| compound | system | theory | remark | shortest adsorbate–surface Cl–Ga distance [Å] | shortest adsorbate–surface Si–O distance [Å] | closest H···Cl hydrogen-bonding contact, surface O-H as donor [Å] | largest Si-Cl bond length change, adsorbed minus free molecule [Å] | largest Si-H bond length change, adsorbed minus free molecule [Å] |
|---|---|---|---|---|---|---|---|---|
| SiHCl3 on hydroxylated β-phase Ga2O3(010), 5.8 terminal and 5.8 bridging OH per nm² | intact molecule, surface coverage 0.73 nm^-2 | r²SCAN+rVV10 | at best metastable, as a reacted form is lower in r2SCAN+rVV10; a bond of the surface opens | 2.46 | 1.74 | 1.91 | 0.322 | 0.083 |